Calculations on BeMg3Se4 (space group R3m) with r2SCAN yield a hole mass (harmonic mean over directions) of 0.550 m_e.

With SCAN+rVV10, we obtain for CdHfN2 (space group P3m1) a hole mass (harmonic mean over directions) of 0.383 m_e.

With TASK, we obtain for TlSb2O4Br (space group P4/mmm) a hole mass (harmonic mean over directions) of 0.795 m_e and a median energy of the optical transitions of 6.743 eV.

With vdW-DF-C09, we obtain for SrCaO2 (space group R-3m) a hole mass (harmonic mean over directions) of 0.810 m_e, a shear modulus (Hill average) of 73.42 GPa, a Young's modulus (Hill average) of 180.1 GPa, an elastic constant C11 of 201.4 GPa and an elastic constant C12 of 60.45 GPa.

With r2SCAN, we obtain for Na2InScS4 (space group P-3m1) a hole mass (harmonic mean over directions) of 0.608 m_e.

Calculations on InPO4 (indium phosphate) (space group I41/amd) with r2SCAN (remark: doubtful: two programs disagree under PBEsol) yield a hole mass (harmonic mean over directions) of 4.419 m_e.

With GAM, we obtain for LaTlO3 (space group P63/mmc) a hole mass (harmonic mean over directions) of 3.587 m_e.

Calculations on Sc2InAlN4 (space group R3m) with vdW-DF-cx yield a hole mass (harmonic mean over directions) of 0.612 m_e.